First-principles data

formula  case  functional  remark  total ionisation cross section σ_ion for 200 eV electrons [Å²]  total ionisation cross section σ_ion for 500 eV electrons [Å²]  total ionisation cross section σ_ion for 1000 eV electrons [Å²]
gaseous AlF2Cl  name: chlorodifluoroaluminium  binary-encounter-Bethe (BEB) theory on G0W0 levels//ωB97X-D3(BJ)  not checked against measurements  6.35  3.93  2.44
gaseous PdF3  name: palladium trifluoride  binary-encounter-Bethe (BEB) theory on G0W0 levels//ωB97X-D3(BJ)  not checked against measurements  7.91  5.24  3.34